DFT results

| compound | space group | functional | remark | result | expt. |
|---|---|---|---|---|---|
| wurtzite CdS | - | PBE0 | - | theoretical min. direct gap 2.616 eV | band gap = 2.4 eV (295 K) |
| Sr2ZrRuO6 | P4/mmm | r2SCAN meta-GGA | not the ground state | total magnetic moment per atom 0.2 μB/atom | - |
| RhCo2Ni | P3m1 | DFT (PBEsol) | - | density of states within about 0.2 eV of the Fermi energy 1.154 states/eV per atom; mean Fermi speed 2.815 10⁵ m/s; degree of spin polarisation around E_F -40.40 %; largest single-site spin moment (m_max) 1.776 μ_B | - |
| YSn₃ | Pm3̄m | DFT-LDA | - | lowest q = 0 optical phonon frequency ν_opt (minus sign if imaginary) 77.19 1/cm | - |